DFT results

Calculations on CaAlGaB2O7 (R3c) with HSE06 (remark: doubtful: it includes the strain energy of another functional's geometry) yield an E_mix (ref. CaAl2B2O7 and CaGa2B2O7, both R-3c) of -1.013 meV atom⁻¹.

Calculations on AlB4Ca2Ga3O14 (R3, #146) with HSE06 (remark: doubtful: it includes the strain energy of another functional's geometry) yield an E_mix (ref. CaAl2B2O7 and CaGa2B2O7, both R-3c) of -0.308 meV atom⁻¹.